Simulation summary

H2 adsorbed on amorphous HfO2 with 6.7 OH per nm², carrying the product of O-H* + Ru(cymene)(chd) → O-Ru(cymene)(chd·H)* (1.19 nm² cell) was studied in transition-state theory on r²SCAN+rVV10 (remark: not checked against measurements; one patch of a glass that a learned potential made), where its 450 °C rate constant for desorption as the intact molecule, as log10(k/s⁻¹) equals 13.2.